First-principles data

SiSn in Pm-3m | r²SCAN (remark: doubtful: it includes the strain energy of another functional's geometry) | energy relative to the Pm structure: 493.1 meV/atom